Calculated properties

r2SCAN+U run on lithium manganese oxide Li2Mn5O10 (P-1) finished: average Bader charge of Li = 0.90 e, average Bader charge of Mn = 1.91 e, average Bader charge of O = -1.13 e
DFT-r2SCAN run on intermetallic La3Pt2Au4 (C2/m) finished: L* = 69, CIELAB a* = 5, b* (CIELAB color) = -4, C* value in CIELAB color space = 6
DFT-r2SCAN run on ZrMn6Ge5Sb (P-6m2) finished: maximum sphere-projected spin moment = 2.58 μB, energy of the lowest competing magnetic order relative to the lowest altermagnetic order = -23 meV per magnetic atom
r2SCAN+U run on Na6Fe2(CO3)4(SO4) (Fddd) finished: 3d-projected electron count per Fe site in the occupied bands = 6.2, DOS-weighted average of E − E_VBM over occupied Fe 3d states = -3.22 eV, 2p-projected electron count per C site in the occupied bands = 1.4, DOS-weighted average of E − E_VBM over occupied C 2p states = -7.41 eV, 3p-projected electron count per S site in the occupied bands = 1.2, DOS-weighted average of E − E_VBM over occupied S 3p states = -7.71 eV
r2SCAN+U shifted to the HSE06 gap run on cobalt niobium oxide Co2Nb2O7 (C2/m) finished: refractive index at 589 nm for light polarized at 22° to a = 2.07, principal refractive index at 589 nm (axis inclined 33° to c) = 2.11, refractive index along the b axis at 589 nm = 2.16
DFT-r2SCAN run on intermetallic Nb2CoPd (P4/mmm) finished: bulk resistivity times mean free path along the axis where the product is largest = 11.8 ×10⁻¹⁶ Ω m²
DFT-r2SCAN run on Zn2GaSiAs4 (I-42m) finished: stiffness matrix element C11 = 98.1 GPa, stiffness matrix element C12 = 56.6 GPa, stiffness matrix element C13 = 58.4 GPa, stiffness matrix element C33 = 105 GPa, stiffness matrix element C44 = 46.7 GPa, stiffness matrix element C66 = 16.0 GPa
DFT-r2SCAN run on K2SnTeO6 (R3) finished: 5s-projected electron count per Te site in the occupied bands = 0.7, DOS-weighted average of E − E_VBM over occupied Te 5s states = -8.78 eV, 5p-projected electron count per Te site in the occupied bands = 1.3, DOS-weighted average of E − E_VBM over occupied Te 5p states = -4.47 eV, 2p-projected electron count per O site in the occupied bands = 5.1, DOS-weighted average of E − E_VBM over occupied O 2p states = -1.69 eV
r2SCAN+rVV10 run on strontium scandium bismuth arsenide Sr2Sc2Bi2As (I4/mmm) finished: ε_2^inter(3 eV) = 13, ε_2^inter(5 eV) = 5.6
r2SCAN+rVV10 shifted to the HSE06 gap run on cesium potassium copper arsenide Cs2K3CuAs2 (P63/mmc) finished: long-wavelength refractive index = 2.49, ε_inf = 6.22, n(589 nm) = 2.59, static electronic birefringence = 0.482, birefringence at a wavelength of 589 nm = 0.001, direct-transition absorption onset at α = 1 × 10⁴ cm⁻¹ = 1.49 eV
DFT-r2SCAN run on intermetallic YScNi2Zn (Imm2) finished: shear modulus of elasticity = 38.2 GPa, Young's modulus of elasticity = 102 GPa, Poisson coefficient = 0.34, density ρ = 6.19 g/cc, B = 103 GPa, universal elastic anisotropy index = 0.55
r2SCAN+rVV10 run on ordered Na1.5Li0.5PaSe3 (C2/m) finished: effective mass of electrons at an angle of 4° to [101] = 5.6 m_0, effective mass of electrons at an angle of 4° to [10−1] = 11 m_0, m_e* along b = 14 m_0
r2SCAN+rVV10 run on Sr4P (Pm-3m) finished: Sr 4d PDOS at E_F (states/eV/Sr atom) = 0.51, P 3p PDOS at E_F (states/eV/P atom) = 0.16
DFT-r2SCAN run on intermetallic Zn5Al7 (Pmm2) finished: wavelength of the reflectance dip = 650 nm, R_min at the reflectivity dip = 78 %
DFT-r2SCAN run on SrW2Si2C (P4/mmm) finished: formation energy = -0.23 eV/atom
DFT-HSE06 run on In3GaN4 (Cm) finished: computed bandgap energy = 1.01 eV
DFT-r2SCAN run on intermetallic Gd4RhCd (F-43m) (remark: metallic, and in good metals electrons carry most of the heat) finished: ratio of bulk to shear moduli (K/G) = 2.10, longitudinal speed of sound = 3.30 km/s, S-wave velocity V_S = 1.78 km/s, average elastic wave velocity v_m = 1.99 km/s, Debye temperature = 197 K, theoretical minimum κ_L = 0.43 W/m·K
DFT-r2SCAN run on molybdenum manganese cobalt boride MoMnCo21B6 (F-43m) finished: nearest-neighbour Co–B distance = 2.05 angstrom, shortest Co–Co distance = 2.32 angstrom, nearest-neighbour Mo–Co distance = 2.36 angstrom, nearest-neighbour Mn–Co distance = 2.40 angstrom
DFT-r2SCAN run on CaPd2Zn (R-3m) finished: average Bader charge of Ca = 1.41 e, average Bader charge of Pd = -0.80 e, average Bader charge of Zn = 0.19 e
DFT-r2SCAN run on Ca6Ag3Si5 (Cm) finished: formation energy = -0.50 eV/atom
r2SCAN+rVV10 run on Fr4PoS (P4/mmm) finished: nearest-neighbour Fr–S distance = 3.64 angstrom, nearest-neighbour Fr–Po distance = 3.89 angstrom
DFT-r2SCAN run on Sc4Rh2Pt (R-3m) finished: nearest-neighbour Sc–Rh distance = 2.73 angstrom, nearest-neighbour Sc–Pt distance = 2.81 angstrom
DFT-r2SCAN run on intermetallic Ag8AuZn2 (C2/m) finished: shortest Ag–Ag distance = 2.83 angstrom, nearest-neighbour Ag–Zn distance = 2.84 angstrom, nearest-neighbour Au–Zn distance = 2.85 angstrom
r2SCAN+U+rVV10 run on manganese vanadium chloride MnVCl6 (P1) finished: hole effective mass m_h* at 6° to the [1−1−1] axis = 3.3 m_0, hole effective mass m_h* at 16° to the [101] axis = 12 m_0, hole effective mass m_h* at 12° to the [11−1] axis = 16 m_0